First-principles data

formula & space group & system & functional & remark & result \\
\hline
Cu$_8$Ge$_3$ & P2$_1$/m & - & r2SCAN+rVV10 & - & ρ$_{calc}$ 8.85 g/cc; signed distance to the hull of all other phases (positive above) 28 meV atom⁻¹; cohesion energy 4.08 eV/atom; total density of states (TDOS) at E$_F$ 0.24 per eV per atom \\
Ga$_4$SnBi$_2$Te & I-42m & - & HSE06+D3 & - & ρ$_{calc}$ 6.62 g/cc; signed distance to the hull of all other phases (positive above) 41 meV atom⁻¹ \\
CuAu-ordered In$_{0.5}$Al$_{0.5}$As & - & - & r2SCAN+rVV10 & - & net magnetization 0.0 μ_B/atom \\
LiSrSb & Pnma & - & HSE06+D3 & - & heat of formation -1.2 eV/atom \\
Zr8ON2 & C2/m & (001) surface & r2SCAN+rVV10 & - & vacuum work function 3.9 eV \\
Rb$_3$TlAu$_6$Se$_5$ & P31m & - & r2SCAN+rVV10 & - & computed VBM–CBM gap 2.4 eV \\
ScInSe$_2$ & R-3m & point defect $\mathrm{As_{Se}}$ & the study of a defect (r2SCAN+rVV10, against HSE06's band edges) & - & E$_f$(defect) at E$_F$ = (E$_V$ + E$_C$)/2 for the most favorable chemical potentials 0.18 eV \\
CuCd2GaTe4 & I-4 & neutral Cd vacancy, Cd-rich & r2SCAN+rVV10 & - & energy of formation 1.7 eV \\
Ca$_7$ScF$_{16}$ & Fm-3m & - & PBE0 & the magnetic order is undecided & site magnetic moment (max.) 0.67 Bohr magnetons; magnetization 0.04 T; ferromagnetic stabilization energy relative to the lowest competing magnetic order 0.0 meV per magnetic atom \\
PaGe$_3$ & Pm-3m & - & r2SCAN+rVV10 & - & net magnetization 0.0 μ_B/atom \\
Mg2Pt3In & Cmmm & - & DFT (r2SCAN) & - & compression modulus 151 GPa \\
Hf$_2$CN & R-3m & - & r2SCAN+rVV10 & - & elastic shear modulus 203 GPa; E 486 GPa \\